crystal; symmetry; method; remark; result
monoclinic Au₃Ba₃Zn; C2/m; r²SCAN+rVV10; -; bulk modulus K 36 GPa
(21̄1̄2)-oriented trigonal IKO₆Ti surface; P312; r²SCAN; -; E_surf 0.55 J/m^2
perovskite-type BLuRh₃; -; r²SCAN+rVV10; the magnetic order is undecided; "maximum local magnetic moment 0.14 Bohr magnetons; saturation magnetic polarisation Js 0.07 T; magnitude of the spin polarisation P at the Fermi energy 6 %; magnetic energy difference ΔE = E_other − EFM (lowest-energy other order) 2 meV per magnetic atom"
triclinic lithium ditungstate (Li₂W₂O₇); P1̄; r²SCAN; -; ΔHf -2.38 eV/atom